formula	space group	system	theory	H displacement from the ideal lattice site [Å]
cubic BN	-	H-for-N substitution, q = -2, off-site relaxation to a geometry resembling H_i + neighboring vacancy	r²SCAN	1.94
alpha-Al₂O₃	R3̄c, #167	H-for-O substitution, q = -1, off-site relaxation to a geometry resembling H_i + neighboring vacancy	r²SCAN	1.77
aluminum nitride (AlN)	-	H-for-N substitution, off-site H (H_i-vacancy-like), q = -1, total spin moment 1 μ_B	r²SCAN	1.37
aluminum antimonide (AlSb)	-	H-for-Sb substitution, q = -2, off-site relaxation to a geometry resembling H_i + neighboring vacancy	r²SCAN	1.25
3C-SiC	F4̄3m, #216	H-for-C substitution, neutral charge state, spin S = 1/2, off-site relaxation of hydrogen	r²SCAN	0.95